| Crystal | Space group | Functional | Result |
|---|---|---|---|
| Cs2Hg3I8 | Cm | HSE06 | calculated least direct gap 2.64 eV |
| rhombohedral Cl₂CsI | R-3m | HSE06 | calculated least direct gap 3.58 eV; calculated band gap with spin-orbit coupling 3.17 eV |